When Ta substituting for V (site 2 of 3) in Ba5V5O14 (space group P-3m1) (1 in 5) is calculated with DFT-HSE06, the net spin magnetic moment per cell is 5 μB and the largest single-site spin moment (m_max) is 2.044 μB. We ran DFT-r2SCAN on a neutral missing Na atom in NaHSe (space group Ama2) (24 atoms/cell) and found that its net spin magnetic moment per cell is 1 μB and its largest single-site spin moment (m_max) is 0.040 μB. We ran DFT-r2SCAN on N replacing O in Au5Rb7O2 (space group Immm) (1 out of 4) and found that its net spin magnetic moment per cell is 1 μB and its largest single-site spin moment (m_max) is 0.636 μB. When a neutral Sb vacancy in Ga4As3Sb (space group I-42m) (40-atom cell) is calculated with DFT-PBEsol (remark: doubtful: the moment doesn't fit the electron count, so bands are partly filled on this k-mesh), the net spin magnetic moment per cell is 0.696 μB and the largest single-site spin moment (m_max) is 0.039 μB. We ran DFT-r2SCAN on W replacing Al (15-fold site) in Al2Fe3Si3 (space group P-1) (1 out of 8) and found that its net spin magnetic moment per cell is 3 μB and its largest single-site spin moment (m_max) is 1.241 μB. We ran DFT-PBEsol on W replacing Mo in Mo2VTiO10 (space group P4) (1 out of 4) and found that its net spin magnetic moment per cell is 1.996 μB and its largest single-site spin moment (m_max) is 0.790 μB. When Co replacing Fe in FeLa2NaO6 (space group R-3) (1 out of 4) is calculated with DFT-PBEsol, the net spin magnetic moment per cell is 11 μB and the largest single-site spin moment (m_max) is 2.248 μB. When a neutral missing Al atom in ordered Sc0.5Al0.5N (space group Pmc2_1) (32 atoms/cell) is calculated with DFT-PBEsol, the net spin magnetic moment per cell is 1 μB and the largest single-site spin moment (m_max) is 0.247 μB. We ran DFT-r2SCAN on a neutral missing Cd atom in AlCdCuS3 (space group Cm) (36 atoms/cell) (remark: doubtful: the moment doesn't fit the electron count, so bands are partly filled on this k-mesh) and found that its net spin magnetic moment per cell is 1.635 μB and its largest single-site spin moment (m_max) is 0.181 μB. We ran r2SCAN+rVV10 on Pd substituting for Y in YNiO3 (space group Pnma) (1 in 8) and found that its net spin magnetic moment per cell is 9 μB. We ran DFT-r2SCAN on Ta replacing Ni in NiBa3O4 (space group R-3c) (1 out of 4) and found that its net spin magnetic moment per cell is 5 μB and its largest single-site spin moment (m_max) is 1.305 μB. We ran vdW-DF on a neutral missing Br atom (site 2 of 3) in ordered K0.4Li0.6Br (space group C2/m) (30 atoms/cell) and found that its net spin magnetic moment per cell is 1 μB and its largest single-site spin moment (m_max) is 0.300 μB.